First-principles data

[r2SCAN meta-GGA] LaIr₂Ga₃ (space group Cmcm) (remark: metallic, and in good metals electrons carry most of the heat): Debye average elastic wave velocity (vm) = 2.30 km/s, max. P-wave velocity VP over all directions = 5.09 km/s, minimum acoustic velocity v_min over all propagation directions = 1.73 km/s, longitudinal acoustic impedance of the polycrystalline aggregate = 47.0 MRayl, κ_min (Cahill, 300 K) = 0.63 W/m-K
[r2SCAN meta-GGA] Cs₄SiS₄ (space group P4₂/nmc): magnetic moment = 0.00 μ_B/atom
[the relaxation of a second structure type (r2SCAN+rVV10)] wurtzite zinc telluride: computed Kohn–Sham gap of the rocksalt phase = 0.00 eV
[PBEsol+DMFT at 600 K with U = 4 eV, paramagnetic] MgMo₂O₄ (space group Fd3̄m), u: 4.0, double counting: following, bands: pbesol, kelvin: 600: paramagnetic DMFT band gap = 0.54 eV, maximum single-axis long-lived local moment of the paramagnetic phase from DMFT = 2.53 Bohr magnetons, largest DMFT instantaneous on-site magnetic moment (z component) = 2.75 Bohr magnetons
[r2SCAN meta-GGA] alpha-lanthanum metaborate: magnetic moment = 0.00 μ_B/atom
[HSE06 hybrid DFT] ZnGaON (space group Pmc21): computed band gap = 1.79 eV
[diffusion Monte Carlo on cohesion (with LDA's fixed nodes)] orthorhombic magnesium silicon nitride: DMC atomization energy per atom = 5.347 eV/atom
[r2SCAN meta-GGA] Lu₃Os₄Si₁₃ (space group Pm3̄n): shear modulus = 96 GPa, Young's modulus = 238 GPa
[r2SCAN meta-GGA] Au2MnAl (space group Fm-3m): shear modulus = 26 GPa, Young's modulus = 74 GPa
[r2SCAN+DMFT at 600 K with a fixed double counting, paramagnetic] TiV₅C₆ (space group C2/m): paramagnetic DMFT band gap = 0.0 eV, mass enhancement m*/m from DFT+DMFT = 1.20, equal-time local moment from DMFT = 1.708 Bohr magnetons, long-lived local magnetic moment (DMFT) = 0.10 Bohr magnetons
[HSE06 hybrid DFT] Sr₃Ga₂O₆ (space group I4/mmm): bulk modulus calculated with the HSE06 hybrid functional = 124 GPa, HSE06 shear modulus G = 59 GPa, Young's modulus calculated with HSE06 = 153 GPa
[r2SCAN meta-GGA] KH2PO3S (space group Cm): magnetic moment = 0.00 μ_B/atom